Calculated properties

| crystal | space group | theory | remark | formation energy from the elements [eV/atom] |
|---|---|---|---|---|
| Ti6MoAlC4 | P-6m2 | DFT (LDA) | doubtful: it includes the strain energy of another functional's geometry | -0.70 |
| PbHfO3 (lead hafnate) | P21/m | DFT (PBEsol) | - | -2.55 |